According to DFT-r2SCAN, a Ga atom (bonded to 5 O; 3.35 Å from the defect) at an O vacancy (charge +2; the missing O was bonded to 2 In and 2 Zn; nearest metals Zn at 2.1 Å, In at 2.3 Å, In at 2.4 Å, Zn at 2.6 Å and Ga at 3.2 Å) in a-InGaZnO4 (remark: not checked against measurements; a learned potential made the glass; without the cell's charged background, about 0.2 eV higher per unit of positive charge; with the core hole its sign may differ) has an initial-state Ga 1s core-level binding energy shift relative to the Ga average in the defect-free film of 0.24 eV and a Ga 1s BE shift (initial state only, same atom, defective minus pristine) of 0.19 eV.